DFT results

r2SCAN+rVV10 gives a surface O atom (bonded to Hf, and to Si of the adsorbate; accepting an H bond from O; 1.2 Å below the adsorbate-free surface's top heavy atom) beside intact adsorbed SiCl2 on a-HfO$_{2}$ functionalized with OH at 6.7 groups/nm² (coverage 0.84 per nm²) (remark: one small patch, and a learned potential made the glass; a bond of the surface opens) a d_O-Hf of 2.02 Å, an O–Si(ads) bond length of 1.66 Å and a H···A contact length of the accepted hydrogen bond (D = O) of 1.62 Å.